First-principles data

| Compound | Symmetry | Case | Theory | Result |
|---|---|---|---|---|
| monoclinic Ba2CaNbO6 | #12 | -4.5% uniaxial strain along [100] | MS-PBEl | DOS near E_F (about ±0.2 eV) 0.917 states/eV per atom |
| cubic CoZnSb | #216 | - | HSE06 | formation energy per atom 0.1 eV per atom |